Calculated properties

[transition-state theory on ωB97M-V//r2SCAN+rVV10] non-crystalline Si₃N₄ with 4.3 surface NH₂ and 4.3 surface NH per square nanometer, reaction N-H* + SiMe3(OMe) → N-SiMe3* + MeOH (SiMe3(OMe) = methoxytrimethylsilane), 1.16 nm² slab cell, gas phase at 10 Pa (remark: r2SCAN+rVV10 missed its lab check on sticking probabilities; a higher saddle may lie on the way; its edge-sharing tetrahedra may be unusually reactive; one patch of a glass that a learned potential made; the slab has a lower form): log10 of the site-normalised net rate (s⁻¹) at 150 °C, parallel reactions not considered = -11.9, log10 of the site-normalised net rate (s⁻¹) at 250 °C, parallel reactions not considered = -10.2, log10 of the site-normalised net rate (s⁻¹) at 350 °C, parallel reactions not considered = -9.0, log10 of the site-normalised net rate (s⁻¹) at 450 °C, parallel reactions not considered = -8.2
[r²SCAN] CuAl2 (space group I4/mcm), Mo on Al's site, θ phase structure, 96-site supercell (remark: not checked against measurements): site preference energy (by which it's more stable than Mo on Cu's site, in the Al-rich limit) = 0.22 eV
[LDA] Y-doped layered hexagonal GaN (8.33% of cation sites, layers held flat), epitaxially strained to the (0001) plane of the wurtzite phase at -3% biaxial strain, single Ga₄₄Y₄N₄₈ SQS (remark: the same calculation in HSE06 missed its lab check): computed E_gap (counting any defect levels) = 1.70 eV
[PBE0-D3(BJ)] the gas-phase reaction Cu(MeCp) → Cu + MeCp (remark: not checked against measurements): BDE at 298 K = 194.8 kJ mol⁻¹, ΔS of reaction at T = 298 K and p = 1 bar = 137 J/(mol K)
[rev-vdW-DF2] reaction CH3C(CH2)CH2* → tmm* + H* on N-terminated ε-TaN(10-11), tmm: trimethylenemethane (remark: this method missed its lab check): barrier height from the adsorbed reactant to the transition state = 0.62 eV
[r²SCAN] (323) twin boundary in C11b MoSi₂: minimum Mo–Mo separation = 2.72 angstrom, shortest molybdenum-silicon distance = 2.46 angstrom, minimum Si–Si separation = 2.41 angstrom
[r2SCAN + T-matrix and Boltzmann transport] α-gallia, As_{O}, -1 charge state, 1 × 10²⁰ defects per cm³, excluding scattering by free carriers, isotropic average (remark: this method missed its lab check on dopants that give free carriers; the defect's scattering is probably a little low): drop in κ_lat at room temperature = 30 %, defect-induced thermal resistivity at room temperature = 27 m K/kW
[rev-vdW-DF2] SiCl2N(C(CH3)(NCH(CH3)2))(CH(CH3)2) adsorbed on Ni-terminated δ-Ni2Si(100) (axes b < a < c): intra-adsorbate N–Si bond length = 1.76 angstrom, longest Si-Cl bond length in the adsorbate = 2.26 angstrom
[scalar-relativistic r2SCAN] neutral Cl atom interacting with a neutral I atom in vacuum, lowest-energy state found, separate α and β spatial orbitals: ⟨S²⟩ value at R = 0.6 Å = 6.01, ⟨S²⟩ value at R = 0.7 Å = 6.01, ⟨S²⟩ value at R = 0.8 Å = 6.01, ⟨S²⟩ value at R = 0.9 Å = 2.01, ⟨S²⟩ value at R = 1 Å = 0.00, ⟨S²⟩ value at R = 1.1 Å = 0.00
[HSE06 on r2SCAN geometries] a-InGaZnO (In:Ga:Zn = 4:2:3), O atom (bonded to 1 In and 3 Zn; 3.07 Å from the defect) at an O vacancy holding one H (charge -1; as H on metal; the missing O was bonded to 3 In and 1 Zn; nearest metals In at 2.2 Å, In at 2.2 Å, Zn at 2.3 Å, In at 2.3 Å and Ga at 3.2 Å) (remark: such values missed their lab check; a learned potential made the glass; it may ionize in a larger cell; metals trap two of the electrons, and in HSE06 such forms are almost never as stable as charge +1; the sign means little, as η is near 1): C_Q(¹⁷O) = 3.25 MHz
[GGA-PBEsol] the Σ3 (22-1)/(001)[1-10] asymmetric tilt grain boundary in diamond-cubic C (remark: not checked against measurements; a lower structure may exist; may not be converged): W_sep = 8.10 J/m²
[ωB97M-V//ωB97X-D3(BJ)] the gas-phase dissociation SiH(NMe2)⁺ → Si(NMe2)⁺ + H (remark: not checked against measurements): dissociation energy D_0 = 1.40 eV